DFT results

| Crystal | Case | Theory | Remark | ΔBE(Ti 2p3/2) vs. the substrate peak [eV] |
|---|---|---|---|---|
| pristine TiN(100) | surface Ti atom (bonded to H and 5 N; 0.1 Å below the adsorbate-free surface's top heavy atom) beside intact adsorbed SiH(NMe2)3, coverage = 0.86/nm2 | PBEsol ΔSCF on r2SCAN+rVV10 geometries | its lab check passed, but had no case like this | -0.02 |
| clean (001)-oriented C54 TiSi2 surface | surface Ti atom (bonded to 8 Si; 0.1 Å below the surface's top heavy atom; one of 8 alike) | RPBE ΔSCF on r2SCAN+rVV10 geometries | its lab check passed, but had no case like this; the thin slab distorts; the surface is metastable, as it has a lower form | 0.36 |
| TiO2(001) (anatase, hydroxylated, terminal OH at 4.7 nm⁻²) | Ti atom (in C4H12N2Ti; bonded to 2 N, and to 3 O of the surface) of the adsorbed product of the step O-H* + O-Ti(NMe2)3* → (O)2Ti(NMe2)2* + HNMe2 (earlier: Ti(NMe2)4 binds at O-H and loses NMe2 as HNMe2), coverage = 0.78/nm2 | PBEsol ΔSCF on r2SCAN+rVV10 geometries | its lab check passed, but had no case like this; the real surface's full reconstruction is left out; the product may have lower forms; less sure for a transition metal in a compound | -1.05 |